Calculations on orthorhombic HfZn₅ (Cmmm, orthorhombic) with r²SCAN yield a calculated density of 9.11 g cm⁻³, an energy above the convex hull of competing phases of 52 meV atom⁻¹, an E_coh per atom of 2.43 eV per atom and a DOS(E_F) of 0.32 per eV per atom.